Computed values

HSE predicts that the potassium strontium magnesium sulfide K₂SrMg₂S₄ (C2/m, monoclinic) has a frequency of the lowest Γ-point optical mode (negative values denote imaginary frequencies) of 48.48 cm^-1.

HSE06+D3 gives 2H-WS₂ (under +4.5% shear between [0001] and [1-100]) a frequency of the lowest Γ-point optical mode (negative values denote imaginary frequencies) of 15.63 cm^-1.

PET-MAD-S 1.6 (machine-learned potential) predicts that InTlCl₂F₄ (C2/m, monoclinic) has a frequency of the lowest Γ-point optical mode (negative values denote imaginary frequencies) of 51.21 cm^-1.

GGA-PBEsol predicts that ordered ScTe₀.₅S₀.₅ (R3m, rhombohedral) (-1% (11-20) biaxial strain) has a frequency of the lowest Γ-point optical mode (negative values denote imaginary frequencies) of 148.9 cm^-1.

SevenNet-0 (machine-learned potential) predicts that MnPtNi₂ intermetallic (P4/mmm, tetragonal) has a frequency of the lowest Γ-point optical mode (negative values denote imaginary frequencies) of 73.06 cm^-1.

GGA-PBEsol gives the strontium titanium aluminum oxide Sr₂TiAlO₆ (Fm-3m, cubic) a frequency of the lowest Γ-point optical mode (negative values denote imaginary frequencies) of 141.3 cm^-1, a λep of 0.155 and a conduction-electron mean free path at 300 K of 7.481 nm.

BEEF-vdW gives Rb2AuAgSe2 (C2/m) a frequency of the lowest Γ-point optical mode (negative values denote imaginary frequencies) of 20.37 cm^-1.

r²SCAN gives V₆Mo₃MnCr₂ intermetallic (Cmmm, orthorhombic) (+2.4% strain along the [010] axis, no transverse cell relaxation) a frequency of the lowest Γ-point optical mode (negative values denote imaginary frequencies) of 145.6 cm^-1.

PET-OMAD-S+D3(BJ) (machine-learned potential) predicts that CSe₂ (Cmce, orthorhombic) (6 GPa) (remark: doubtful: it relaxed to a cell whose proportions differ from the given one's by over 8%) has a frequency of the lowest Γ-point optical mode (negative values denote imaginary frequencies) of 63.08 cm^-1.

GGA-PBEsol gives the cadmium arsenide CdAs₂ (I4₁22, tetragonal) (under uniaxial strain of -1.5% in the [110] direction) a frequency of the lowest Γ-point optical mode (negative values denote imaginary frequencies) of 46.98 cm^-1.

HSE12s predicts that LaFeSi3 (I4mm) has a frequency of the lowest Γ-point optical mode (negative values denote imaginary frequencies) of 148.8 cm^-1.

GGA-PBEsol predicts that CaLaAuCu intermetallic (Amm2, orthorhombic) (fixed CaLaPdCu cell) has a frequency of the lowest Γ-point optical mode (negative values denote imaginary frequencies) of 80.38 cm^-1.